| compound | symmetry | case | functional | remark | surface energy [J m⁻²] |
|---|---|---|---|---|---|
| (1 1 0) Ni3Te2Se4 surface | C2/m | film 14.4 angstroms in thickness | SOGGA | doubtful: it includes the strain energy of another functional's geometry | 0.9 |
| (1 0 0) CdHg3ZnTe5 surface | Imm2 | film 9.1 angstroms in thickness | HSE06 | - | 0.2 |
| (1 0 0) Mg4PdAl surface | I422 | film 13.4 angstroms in thickness | PBEsol | - | 1.0 |
| (0 0 1) IrCo8 surface | I4/mmm | film 3.5 angstroms in thickness | r²SCAN | - | 2.4 |